Task: estimate the PBE result for a neutral C vacancy in V3CN2 (P-3m1) (24-atom cell).
Answer: electronic DOS in a window of about ±0.4 eV centered on the Fermi energy 0.750 states/eV per atom

Task: estimate the optB88-vdW result for the point defect V_Hf^0 (next to 3 C and 3 N) in ordered Hf1.5Ti1.5CN2 (Cm, No. 8) (36-atom cell).
Answer: electronic DOS in a window of about ±0.4 eV centered on the Fermi energy 0.248 states/eV per atom

Q: What does LDA give for the point defect V_Sn^0 in rock-salt tin antimonide (Fm-3m, No. 225) (32-atom cell)?
A: The electronic DOS in a window of about ±0.4 eV centered on the Fermi energy is 0.540 states/eV per atom.

Task: estimate the PBE result for Ti4Al3Si5 (Cm, No. 8).
Answer: electronic DOS in a window of about ±0.4 eV centered on the Fermi energy 0.444 states/eV per atom

Task: estimate the PBEsol result for the point defect C_F in silver subfluoride (Ag2F) (25% C) (remark: doubtful).
Answer: electronic DOS in a window of about ±0.4 eV centered on the Fermi energy 0.384 states/eV per atom

Task: estimate the r2SCAN+SOC result for VIr3 (I4/mmm, No. 139).
Answer: electronic DOS in a window of about ±0.4 eV centered on the Fermi energy 0.736 states/eV per atom

Task: estimate the PBEsol result for the point defect Cl_S (next to 1 Mo and 2 Ta) in ordered TaW0.5Mo0.5S4 (Pmm2, No. 25) (12.5% Cl).
Answer: electronic DOS in a window of about ±0.4 eV centered on the Fermi energy 0.228 states/eV per atom

Q: What does PBEsol give for a neutral Mg vacancy in MgLaGa (P31m) (27-atom cell)?
A: The electronic DOS in a window of about ±0.4 eV centered on the Fermi energy is 0.588 states/eV per atom.

Task: estimate the r2SCAN+rVV10 result for rock-salt columbium carbide (Fm-3m, No. 225).
Answer: electronic DOS in a window of about ±0.4 eV centered on the Fermi energy 0.370 states/eV per atom

Q: What does WC give for the point defect B_i^0 in ruthenium diboride (Pmmn, No. 59) (24-atom cell)?
A: The electronic DOS in a window of about ±0.4 eV centered on the Fermi energy is 0.281 states/eV per atom.

Q: What does PBE give for Li9Si4 (P63/mmc, No. 194)?
A: The electronic DOS in a window of about ±0.4 eV centered on the Fermi energy is 0.202 states/eV per atom.

Q: What does PBEsol give for CoPd3Si8 (Pmmm)?
A: The electronic DOS in a window of about ±0.4 eV centered on the Fermi energy is 0.259 states/eV per atom.